Simulation summary

We ran r2SCAN on the yttrium protactinium oxide Y5Pa2O12 (C2/m) and found that its computed band-gap energy is 0.92 eV.

When the copper palladium zirconium fluoride CuPdZr2F11 (C2/m) is calculated with HSE06, the computed band-gap energy is 0.32 eV.